Calculated properties

Compound & Space group & Case & Functional & Remark & Result \\
\hline
a-InGaO (In:Ga = 1:5) & - & O atom (bonded to 3 Ga at 1.84 to 2.00 Å), defect-free, melt-quenched sample 2 & r2SCAN meta-GGA & such values missed their lab check; a learned potential made the glass; the sign means little, as η is near 1 & ¹⁷O quadrupolar coupling constant C_Q 3.70 MHz; asymmetry parameter of the nuclear quadrupole interaction 0.99 \\
ZnO & P63mc & I2 stacking fault on (0001), repeated every 47 Å & TASK on r2SCAN geometries & not checked against measurements & calculated bandgap narrowing 0.076 eV; valence band maximum relative to that of the perfect crystal 0.041 eV; CBM shift relative to the perfect crystal -0.036 eV \\
gas-phase dissociation AlMe(tBu) → AlMe + tBu & - & - & ωB97M-V//ωB97X-D3(BJ) & not checked against measurements & BDE at 0 K 1.20 eV \\
gas-phase dissociative ionization e⁻ + Me2S → SMe + CH3⁺ + 2 e⁻ & - & parent molecule: dimethyl sulfide & CCSD(T)//ωB97X-D3(BJ) & not checked against measurements & thermochemical reaction threshold ΔE(0 K) 12.88 eV \\